With PBEsol against the same mixture relaxed again, we obtain for Al$_{5}$Nb$_{2}$Zr$_{2}$Mg [R$\bar{3}$m, No. 166] (compare: mixture) an E(compound) − E(competing-phase mixture) in PBEsol of 58 meV per atom.
With PBEsol against the same mixture relaxed again, we obtain for Co$_{2}$GeSi [P2$_{1}$, No. 4] (compare: mixture) an E(compound) − E(competing-phase mixture) in PBEsol of 16 meV per atom.
Calculations on OsMo$_{5}$Si$_{12}$ [C2/m, No. 12] (compare: mixture) with PBEsol against the same mixture relaxed again yield an E(compound) − E(competing-phase mixture) in PBEsol of 52 meV per atom.
With PBEsol against the same mixture relaxed again, we obtain for WNb$_{4}$O$_{13}$ [P1, No. 1] (compare: mixture) an E(compound) − E(competing-phase mixture) in PBEsol of 26 meV per atom.